Simulation summary

formula; case; functional; remark; electrostatic potential step with 3×10¹³ electrons per cm² [mV]
R-stacked bilayer of trigonal prismatic WSe₂ with the top-layer anions directly above the bottom-layer metal atoms; site order bottom to top, uppercase = anion, symmetric double-gate doping, Tel = 300 K, fixed ions, ΔV = V_vac(top) − V_vac(bottom), each extrapolated to the midplane of the outermost atoms; DFT (LDA); the same calculation in r2SCAN+rVV10 missed its lab check; -34.1